First-principles data

compound, space group, system, functional, remark, result
monoclinic hafnium(IV) oxide, P21/c, "C at an interstitial site, net magnetization 1 μB (q = +1), 0 μB (q = 0)", r²SCAN, the host also self-traps holes; such energies were too low in their lab check, "Eem^vert (h⁺ capture, initial q = 0) 1.42 eV; vertical absorption energy for exciting a valence band electron to the defect at charge +1 4.31 eV"
Si (elemental silicon), -, "Ca at an interstitial site, net magnetization 0 μB (q = +2), 1 μB (q = +1)", r²SCAN, depends on the cell's size; such energies were too low in their lab check, "classical (Franck-Condon) emission energy for radiative electron capture at charge +2 0.21 eV; vertical photoionization energy for electron emission from charge state +1 0.24 eV; Eem^vert (h⁺ capture, initial q = +1) 0.54 eV; vertical absorption energy for exciting a valence band electron to the defect at charge +2 0.56 eV"
quartz (silicon(IV) oxide), P3221, "pair made of the O self-interstitial and H at an interstitial site, M_tot = 1 μ_B at q = 0, M_tot = 0 μ_B at q = -1, metastable state at q = -1", DD-r2SCAN, such values missed their lab check, "classical (Franck-Condon) emission energy for radiative electron capture at charge 0 2.80 eV; vertical photoionization energy for electron emission from charge state -1 7.90 eV; Eem^vert (h⁺ capture, initial q = -1) 2.68 eV; vertical absorption energy for exciting a valence band electron to the defect at charge 0 7.78 eV"
4H-SiC, P63mc, "Ga on Si's site, on the hexagonal site of Si, net spin 1 μB at charge 0 and 0 μB at charge -1", DD-r2SCAN, such values missed their lab check, classical (Franck-Condon) emission energy for radiative electron capture at charge 0 2.81 eV; vertical absorption energy for exciting a valence band electron to the defect at charge 0 0.69 eV
monoclinic ZrO2, P21/c, "Te on O's site, on the O site with 3 Zr neighbours at a mean 2.09 Å, net spin 0 μB at charge 0 and 1 μB at charge -1", r²SCAN, the host also self-traps holes; such energies were too low in their lab check, "Eem^vert (h⁺ capture, initial q = -1) 3.42 eV"
β-trisilicon tetranitride, P63/m, "C at an interstitial site, M_tot = 1 μ_B at q = -1, M_tot = 0 μ_B at q = -2, metastable state at q = -2", HSE, such energies were too low in their lab check, "classical (Franck-Condon) emission energy for radiative electron capture at charge -1 1.02 eV; vertical photoionization energy for electron emission from charge state -2 3.69 eV; Eem^vert (h⁺ capture, initial q = -2) 2.08 eV; vertical absorption energy for exciting a valence band electron to the defect at charge -1 4.74 eV"